{"compound": "TiNb₂Mo₃Ga₂", "space_group": "C2, monoclinic", "system": "spin-orbit: if heavy", "method": "linear response in r²SCAN", "electron-phonon coupling λ": 1.27}
{"compound": "YSc₇O₇", "space_group": "F-43m, cubic", "system": "spin-orbit: if heavy", "method": "linear response in r²SCAN", "electron-phonon coupling λ": 0.87}
{"compound": "Nb₂In₂N", "space_group": "P6₃/mmc, hexagonal", "system": "spin-orbit: if heavy", "method": "linear response in r²SCAN", "electron-phonon coupling λ": 0.90}
{"compound": "Ti3NbN4", "space_group": "P63/mmc", "method": "linear response in r²SCAN", "electron-phonon coupling λ": 0.88}
{"compound": "Li₅RhN₄", "space_group": "P4/m, tetragonal", "system": "spin-orbit: if heavy", "method": "linear response in r²SCAN", "electron-phonon coupling λ": 0.56}
{"compound": "Li₆SrCa₆", "space_group": "Immm, orthorhombic", "method": "linear response in r²SCAN", "electron-phonon coupling λ": 0.18}
{"compound": "ZrNb₂C₃", "space_group": "Immm, orthorhombic", "system": "spin-orbit: if heavy", "method": "linear response in r²SCAN", "electron-phonon coupling λ": 0.75}
{"compound": "Nb₄SnTe", "space_group": "P4mm, tetragonal", "method": "linear response in r²SCAN", "electron-phonon coupling λ": 0.77}
{"compound": "CuBe", "space_group": "P2₁3, cubic", "method": "linear response in PBEsol", "electron-phonon coupling λ": 0.65}
{"compound": "SrSi₂ (strontium disilicide)", "space_group": "P6₃/mmc, hexagonal", "system": "spin-orbit: if heavy", "method": "linear response in r²SCAN", "electron-phonon coupling λ": 0.42}
{"compound": "Ba6Ag2Zn", "space_group": "Fmmm", "method": "linear response in r²SCAN", "electron-phonon coupling λ": 0.38}
{"compound": "Zr₄NbN₅", "space_group": "I4/m, tetragonal", "method": "linear response in r²SCAN", "electron-phonon coupling λ": 1.31}